Q: What does r2SCAN give for Pd2Pt4Bi (space group C2/m)?
A: The mean Pd Bader volume is 15.2 Å3, the mean Pt Bader volume is 16.8 Å3 and the mean Bi Bader volume is 17.4 Å3.

Q: What does r2SCAN give for Sr2ZnGa2 (space group C2/m)?
A: The ħω_p is 2.78 eV, the square root of the mean-square Fermi velocity is 3.67 ×10⁵ m/s, the ρ·λ is 26.0 ×10⁻¹⁶ Ω m², the lowest free-carrier plasma energy is 2.29 eV, the max. plasma freq. is 3.31 eV and the resistivity scaling figure of merit ρλ for the best axis is 18.8 ×10⁻¹⁶ Ω m².

Q: What does r2SCAN+rVV10 give for Au2InSbSe4 (space group P1)?
A: The cell volume per atom is 28.2 Å^3/atom.

Q: What does r2SCAN+rVV10 shifted to the HSE06 gap give for Na2Sn3Br8 (space group C2/m)?
A: The refractive index in the long-wavelength limit is 2.13, the high-frequency dielectric constant ε∞ is 4.55, the n at 589 nm is 2.26, the long-wavelength Δn is 0.015, the birefringence at 589 nm is 0.019 and the Abbe number is 12.